First-principles data

| Crystal | Space group | Case | Functional | Remark | Result |
|---|---|---|---|---|---|
| NbPt$_{12}$Ta$_{3}$ | Fmm2, #42 | - | DFT (r2SCAN) | - | formation energy -0.75 eV/atom |
| Al$_{3}$In$_{3}$P$_{5}$Sb | P3m1, #156 | - | r²SCAN-L | - | density of states within about 0.4 eV of the Fermi level 0.070 states/eV per atom |
| Al$_{5}$P$_{2}$Sb$_{3}$ | R3m, #160 | neutral vacant antimony site ($\mathrm{Va_{Sb}}$) (site 1 of 3), 70 atoms/cell | hybrid DFT (HSE06) | doubtful: the step to a band edge, which was taken from another method's bands, may not hold here | theoretical widest gap near the Fermi level 0.565 eV |
| Cd$_{3}$SeTe$_{2}$ | P$\bar{4}$m2, #115 | - | optB88-vdW | - | theoretical widest gap near the Fermi level 0.406 eV; theoretical gap between filled and empty levels 0.406 eV |
| Al$_{4}$As$_{3}$P | P3m1, #156 | - | hybrid DFT (HSE06) | - | theoretical band gap 2.34 eV |
| BaGeO$_{6}$Os | P312, #149 | neutral copper interstitial defect ($\mathrm{Cu_{i}}$), 27 atoms/cell | DFT-PBEsol | doubtful: differences from other cells or methods may come from unequal k-meshes, smearings or other settings | largest spin moment on one atom 0.880 μB |
| CdCl$_{2}$SSn | Cmcm, #63 | selenium dopant on a chlorine site ($\mathrm{Se_{Cl}}$), on 1 of 12 sublattice sites | DFT (LDA) | doubtful: it includes the strain energy of another functional's geometry | substitution energy 2.17 eV |
| Cu$_{4}$LaSc | P6/mmm, #191 | neutral scandium-on-lanthanum antisite defect ($\mathrm{Sc_{La}}$), 24-site supercell, all Δμ = 0 relative to the elemental phases | DFT-PBEsol | - | formation energy 0.55 eV |
| BaTiO3 | C2/c | (110) surface, 15.1 Å film | SevenNet-0 (machine-learned potential) | - | surface energy 0.40 J/m2 |
| C$_{4}$TaZr$_{4}$ | I4/m, #87 | - | SevenNet-0 (machine-learned potential) | - | lowest optical phonon at the zone centre (negative if imaginary) 106.2 cm⁻¹ |
| ε-titanium monoxide | - | cobalt dopant on a titanium site ($\mathrm{Co_{Ti}}$) (6-fold site), on 1 of 18 sublattice sites | DFT (r2SCAN) | - | density of states within about 0.4 eV of the Fermi level 0.213 states/eV per atom; spin polarisation near the Fermi level -3.38 %; net spin moment of the cell 1.895 μB; largest spin moment on one atom 1.684 μB |
| BaCuPt | P$\bar{6}$m2, #187 | gallium dopant on a platinum site ($\mathrm{Ga_{Pt}}$), on 1 of 8 sublattice sites | PET-OMat-S (machine-learned potential) | - | substitution energy 0.71 eV |
| GeRhTe$_{3}$ | - | ultrathin sheet | EV93 | - | ionization energy 4.53 eV |
| SrCu3O4 | Pm-3n | Sb substituting for Cu, 1 in 12 | DFT-PBEsol | - | density of states within about 0.4 eV of the Fermi level 0.418 states/eV per atom |
| AsPSe$_{2}$Y$_{4}$ | P2/m, #10 | neutral vacant yttrium site ($\mathrm{Va_{Y}}$) (next to 1 As, 2 P and 3 Se), 32 atoms/cell | MS1 | - | density of states within about 0.4 eV of the Fermi level 0.267 states/eV per atom |
| ScVCr2O6 | R3 | Mg substituting for Cr (site 1 of 2), 1 in 8 | DFT (r2SCAN) | - | lattice constant a 5.074 Å; lattice constant c 13.75 Å; mean distance from the doped site to its 6 nearest neighbours 2.066 Å; change in volume per atom 0.151 % |
| N$_{4}$TiVZr$_{2}$(11$\bar{2}$0) surface | R3m, #160 | film thickness 4.6 Å | DFT-PBEsol | - | work function 3.24 eV |
| Pb$_{5}$SSe$_{2}$Te$_{2}$(100) surface | Immm, #71 | film thickness 8.8 Å | vdW-DF2 | doubtful: it includes the strain energy of another functional's geometry | surface energy 0.24 J/m2 |
| InPd$_{2}$Y$_{2}$(100) surface | P4/mbm, #127 | film thickness 11.5 Å | PET-OMAD-S (machine-learned potential) | - | surface energy 1.29 J/m2 |
| MgO$_{5}$V$_{2}$ | Cmcm, #63 | cadmium dopant on a vanadium site ($\mathrm{Cd_{V}}$), 8.33% Cd substitution | DFT-PBEsol | - | theoretical widest gap near the Fermi level 0.205 eV; theoretical gap between filled and empty levels 0.000 eV |
| Ca2CdAsBi | Cmc21 | (100) surface, 8.9 Å film | DFT (r2SCAN) | - | theoretical smallest direct gap 0.489 eV |
| AgCuAu2Sn2 | Cmme | - | DFT-PBEsol | - | lowest optical phonon at the zone centre (negative if imaginary) 24.69 cm⁻¹ |
| LiFeAs2O7 | C2 | Bi substituting for As, 1 in 6 | mBEEF | - | theoretical widest gap near the Fermi level 0.458 eV; theoretical gap between filled and empty levels 0.458 eV |
| AlGa$_{2}$InSe$_{6}$(001) surface | C2/c, #15 | film thickness 6.5 Å | DFT (LDA) | - | electron affinity 4.55 eV |